First-principles data

With transition-state theory on r2SCAN+rVV10, we obtain for the reaction Si-H + H2S → Si-SH + H2 of one molecule with one Si-H bond in hydrogenated amorphous silicon nitride (SiN:H) with 20% H (modelled as Si44N62H26) (at one 1.48 Å bond picked for a low product, with the attacked Si bonded to 1 H and 3 N, and the leaving H to 1 Si) (remark: not checked against measurements; the glass is a bond-switching model; no tunnelling or back reaction) a log10 of the prefactor in s⁻¹ (including the zero-point term, 900 °C) of 12.2. With transition-state theory on r2SCAN+rVV10, we obtain for the reaction Si-O + HF → Si-F + H-O of one molecule with one Si-O bond in amorphous SiO2 (low density) (at a typical Si–O–Si linkage of 125°, breaking bond 1.62 Å, target Si bonded to 4 O, leaving O to 2 Si) (remark: not checked against measurements; the glass is a bond-switching model; the attacked bond doesn't fully break; no tunnelling or back reaction) a log10 of the prefactor in s⁻¹ (including the zero-point term, 900 °C) of 13.0. With transition-state theory on r2SCAN+rVV10, we obtain for the reaction Si-N + NH3 → Si-NH2 + H-N of one molecule with one Si-N bond in amorphous hydrogenated silicon carbonitride (a-SiCN:H) containing 39 at.% hydrogen (Si36N22C28H54 model) (one bond picked for low ETS, r = 1.77 Å, attacked Si coordination: 2 N + 2 C, leaving N coordination: 1 H + 2 Si at 116°/118° to the bond) (remark: not checked against measurements; the glass is a bond-switching model; no tunnelling or back reaction) a log10 of the prefactor in s⁻¹ (including the zero-point term, 900 °C) of 10.0. With transition-state theory on r2SCAN+rVV10, we obtain for the reaction B-O + HF → B-F + H-O of one molecule with one B-O bond in borosilicate glass with four B to 15 Si (modelled as Si30B8O72) (at one 1.37 Å bond picked for a low transition state, with the attacked B bonded to 3 O, and the leaving O to 1 B and 1 Si at an angle of 124° to the bond) (remark: not checked against measurements; the glass is a bond-switching model; no tunnelling or back reaction) a log10 of the prefactor in s⁻¹ (including the zero-point term, 900 °C) of 12.5. Calculations on the reaction Si-O + HBr → Si-Br + H-O of one molecule with one Si-O bond in porous organosilica glass (SiCOH) with Me/Si = 2/3 (simulation cell: Si27C18O45H54) (at one 1.63 Å bond in a bridge with Si–O–Si angle 151°, chosen for an energetically low product, nearest neighbours 3 O and 1 C for the attacked Si and 2 Si for the leaving O) with transition-state theory on r2SCAN+rVV10 (remark: not checked against measurements; the glass is a bond-switching model; rough, as the saddle's unstable mode wasn't resolved; no tunnelling or back reaction) yield a log10 of the prefactor in s⁻¹ (including the zero-point term, 900 °C) of 11.4. With transition-state theory on r2SCAN+rVV10, we obtain for the reaction Si-O + HCl → Si-Cl + H-O of one molecule with one Si-O bond in OSG (SiCOH) with one methyl group per three Si atoms (modeled as Si30C10O55H30) (at a typical Si–O–Si linkage of 137°, breaking bond 1.62 Å, target Si bonded to 4 O, leaving O to 2 Si) (remark: not checked against measurements; the glass is a bond-switching model; the highest of 2 saddles; rough, as the saddle's unstable mode wasn't resolved; a higher saddle may lie on the way; no tunnelling or back reaction) a log10 of the prefactor in s⁻¹ (including the zero-point term, 25 °C) of 11.0, a log10 of the rate constant in s⁻¹ (once the molecule is beside the bond, 400 °C) of 0.6, a log10 of the rate per bond in s⁻¹ (in equilibrium with the gas at 1 bar, 400 °C) of -5.5, a log10 of the prefactor in s⁻¹ (including the zero-point term, 400 °C) of 11.7, a log10 of the rate constant in s⁻¹ (once the molecule is beside the bond, 900 °C) of 5.6 and a log10 of the rate per bond in s⁻¹ (in equilibrium with the gas at 1 bar, 900 °C) of -0.8. Calculations on the reaction Si-Si + NH3 → Si-NH2 + H-Si of one molecule with one Si-Si bond in hydrogenated amorphous silicon-carbon alloy (a-SiC:H) with 42 at.% H (model composition Si40C44H60) (one representative bond, r = 2.21 Å, attacked atom Si (neighbors H ×1, C ×2, Si ×1), leaving atom Si (neighbors C ×3, Si ×1, angles to the bond 88°/100°/115°)) with transition-state theory on r2SCAN+rVV10 (remark: not checked against measurements; the glass is a bond-switching model; other bonds change too; the attacked bond doesn't fully break; no tunnelling or back reaction) yield a log10 of the prefactor in s⁻¹ (including the zero-point term, 25 °C) of 13.3, a log10 of the rate constant in s⁻¹ (once the molecule is beside the bond, 400 °C) of -10.1, a log10 of the rate per bond in s⁻¹ (in equilibrium with the gas at 1 bar, 400 °C) of -16.6, a log10 of the prefactor in s⁻¹ (including the zero-point term, 400 °C) of 12.2, a log10 of the rate constant in s⁻¹ (once the molecule is beside the bond, 900 °C) of -0.9 and a log10 of the rate per bond in s⁻¹ (in equilibrium with the gas at 1 bar, 900 °C) of -7.3. With transition-state theory on r2SCAN+rVV10, we obtain for the reaction P=O + H2O → P(OH)-OH of one molecule with one P=O bond in BPSG oxide with atomic ratios B/Si = 3/14 and P/Si = 2/14 (simulation cell Si28B6P4O75) (at one 1.45 Å bond picked as typical, with the attacked P bonded to O at 1.45, O at 1.57, O at 1.57 and O at 1.58 Å, and the double bond's O to P at 1.45 Å, the 1st of 2 such) (remark: not checked against measurements; the glass is a bond-switching model; other bonds change too; includes the molecule's move from another atom, where it may react more easily; no tunnelling or back reaction) a log10 of the prefactor in s⁻¹ (including the zero-point term, 25 °C) of 15.2, a log10 of the rate constant in s⁻¹ (once the molecule is beside the bond, 400 °C) of 2.9, a log10 of the prefactor in s⁻¹ (including the zero-point term, 400 °C) of 14.1, a log10 of the rate constant in s⁻¹ (once the molecule is beside the bond, 900 °C) of 7.4 and a log10 of the prefactor in s⁻¹ (including the zero-point term, 900 °C) of 13.8. With transition-state theory on r2SCAN+rVV10, we obtain for the reaction Si-O + HF → Si-F + H-O of one molecule with one Si-O bond in phosphosilicate glass with one P to eight Si (modelled as Si32P4O74) (at one 1.62 Å bond picked for a low transition state, with the attacked Si bonded to 4 O, and the leaving O to 2 Si at an angle of 132° to the bond) (remark: not checked against measurements; the glass is a bond-switching model; no tunnelling or back reaction) a log10 of the prefactor in s⁻¹ (including the zero-point term, 900 °C) of 12.4. Calculations on the reaction Si-C + NH3 → Si-NH2 + H-C of one molecule with one Si-C bond in non-crystalline SiBCN with 8 atom % H (represented by Si28B24N54C8H10) (scission of a representative 1.81 Å bond, with 2 N and 2 C around the attacked silicon and 2 B and 2 Si around the leaving carbon, whose other bonds lie 81°, 104° and 132° from it) with transition-state theory on r2SCAN+rVV10 (remark: not checked against measurements; the glass is a bond-switching model; other bonds change too; the attacked bond doesn't fully break; no tunnelling or back reaction) yield a log10 of the prefactor in s⁻¹ (including the zero-point term, 25 °C) of 11.9, a log10 of the prefactor in s⁻¹ (including the zero-point term, 400 °C) of 11.1 and a log10 of the prefactor in s⁻¹ (including the zero-point term, 900 °C) of 10.8. Calculations on the reaction Si-N + NH3 → Si-NH2 + H-N of one molecule with one Si-N bond in Si2N2O in the amorphous state (one site chosen for a low-lying product: 1.87 Å bond, attacked Si with 1 O and 3 N neighbors, leaving N with 3 Si neighbors, angles to the bond 89° and 153°) with transition-state theory on r2SCAN+rVV10 (remark: not checked against measurements; a learned potential made the glass; the highest of 2 saddles; no tunnelling or back reaction) yield a log10 of the prefactor in s⁻¹ (including the zero-point term, 900 °C) of 13.0. Calculations on the reaction Si-CH3 + NH3 → Si-NH2 + CH4 of one molecule with one Si-CH3 bond in organosilicate glass (SiCOH) with one methyl group to each Si (modelled as Si22C22O33H66) (at one 1.84 Å bond picked for a low product, with the attacked Si bonded to 3 O and 1 C, and the leaving C to 3 H and 1 Si at angles of 110°, 112° and 112° to the bond) with transition-state theory on r2SCAN+rVV10 (remark: not checked against measurements; the glass is a bond-switching model; no tunnelling or back reaction) yield a log10 of the prefactor in s⁻¹ (including the zero-point term, 900 °C) of 12.4. With transition-state theory on r2SCAN+rVV10, we obtain for the reaction Si-O + HF → Si-F + H-O of one molecule with one Si-O bond in a-SiOₓ (x = 1.75, Si40O70 model) (at a typical Si–O–Si linkage of 135°, breaking bond 1.62 Å, target Si bonded to 4 O, leaving O to 2 Si) (remark: not checked against measurements; the glass is a bond-switching model; the attacked bond doesn't fully break; a higher saddle may lie on the way; no tunnelling or back reaction) a log10 of the prefactor in s⁻¹ (including the zero-point term, 900 °C) of 11.7. With transition-state theory on r2SCAN+rVV10, we obtain for the reaction Si-C + HF → Si-F + H-C of one molecule with one Si-C bond in Si32C16O48H32 model of organosilicate glass (SiCOH) in which one bridge in four is CH2 (scission of a representative 1.85 Å bond, with 2 O and 2 C around the attacked silicon and 2 H and 2 Si around the leaving carbon, whose other bonds lie 105°, 109° and 118° from it) (remark: not checked against measurements; the glass is a bond-switching model; no tunnelling or back reaction) a log10 of the prefactor in s⁻¹ (including the zero-point term, 25 °C) of 14.0, a log10 of the rate constant in s⁻¹ (once the molecule is beside the bond, 400 °C) of -2.4, a log10 of the rate per bond in s⁻¹ (in equilibrium with the gas at 1 bar, 400 °C) of -5.3, a log10 of the prefactor in s⁻¹ (including the zero-point term, 400 °C) of 13.0, a log10 of the rate constant in s⁻¹ (once the molecule is beside the bond, 900 °C) of 3.9 and a log10 of the rate per bond in s⁻¹ (in equilibrium with the gas at 1 bar, 900 °C) of -0.5. With transition-state theory on r2SCAN+rVV10, we obtain for the reaction Si-O + HF → Si-F + H-O of one molecule with one Si-O bond in fluorine-doped silicate glass (SiOF) with 7 at% F (Si36F8O68 supercell) (one bond selected for low ETS, r = 1.63 Å, CN(attacked Si) = 4 O, CN(leaving O) = 2 Si, θ(Si–O–Si) = 132°) (remark: not checked against measurements; the glass is a bond-switching model; the highest of 2 saddles; no tunnelling or back reaction) a log10 of the prefactor in s⁻¹ (including the zero-point term, 25 °C) of 12.7, a log10 of the rate constant in s⁻¹ (once the molecule is beside the bond, 400 °C) of 3.9, a log10 of the rate per bond in s⁻¹ (in equilibrium with the gas at 1 bar, 400 °C) of 1.3, a log10 of the prefactor in s⁻¹ (including the zero-point term, 400 °C) of 11.9, a log10 of the rate constant in s⁻¹ (once the molecule is beside the bond, 900 °C) of 7.0 and a log10 of the rate per bond in s⁻¹ (in equilibrium with the gas at 1 bar, 900 °C) of 3.1. With transition-state theory on r2SCAN+rVV10, we obtain for the reaction Si-N + HF → Si-F + H-N of one molecule with one Si-N bond in Si52N56H16 model of Si-rich a-SiN:H with 13% hydrogen content (one representative bond, d(Si–N) = 1.75 Å, forming ∠Si–N–Si = 118° and 127°, attacked Si bound to 4 N, leaving N to 3 Si) (remark: not checked against measurements; the glass is a bond-switching model; the attacked bond doesn't fully break; a higher saddle may lie on the way; no tunnelling or back reaction) a log10 of the prefactor in s⁻¹ (including the zero-point term, 900 °C) of 11.9. Calculations on the reaction B-N + H2 → B-H + H-N of one molecule with one B-N bond in amorphous BN with sp² bonding (single 1.48 Å bond picked for low TS energy, attacked B 3-fold coordinated by N, leaving N 3-fold coordinated by B with its other bonds at 102° and 143° to this one) with transition-state theory on r2SCAN+rVV10 (remark: not checked against measurements; the glass is a bond-switching model; the highest of 3 saddles; the H passes by way of another atom; no tunnelling or back reaction) yield a log10 of the prefactor in s⁻¹ (including the zero-point term, 25 °C) of 9.6, a log10 of the rate constant in s⁻¹ (once the molecule is beside the bond, 400 °C) of 7.0, a log10 of the rate per bond in s⁻¹ (in equilibrium with the gas at 1 bar, 400 °C) of 4.4, a log10 of the prefactor in s⁻¹ (including the zero-point term, 400 °C) of 9.8, a log10 of the rate constant in s⁻¹ (once the molecule is beside the bond, 900 °C) of 8.1 and a log10 of the rate per bond in s⁻¹ (in equilibrium with the gas at 1 bar, 900 °C) of 5.3. Calculations on the reaction Si-N + H2 → Si-H + H-N of one molecule with one Si-N bond in non-crystalline SiOCN with 11 atom % H (represented by Si40O40N18C10H14) (at one 1.74 Å bond picked for a low transition state, with the attacked Si bonded to 1 O, 1 N and 2 C, and the leaving N to 1 H and 2 Si at angles of 113° and 121° to the bond) with transition-state theory on r2SCAN+rVV10 (remark: not checked against measurements; the glass is a bond-switching model; the highest of 2 saddles; no tunnelling or back reaction) yield a log10 of the prefactor in s⁻¹ (including the zero-point term, 900 °C) of 9.2.